r²SCAN+rVV10 run on CrSb3S8 [R-3m] finished: V/N = 22 Å³/atom